Computed values

We ran DSH on Cs2ThIBr5 in I4mm and found that its calculated energy band gap is 6.3 eV.

When the (112̄0) facet of scandium nitride (Sc₂N) in P6₃mc, #186 (8.0 Å film) is calculated with HISS, the calculated energy band gap is 0.0 eV.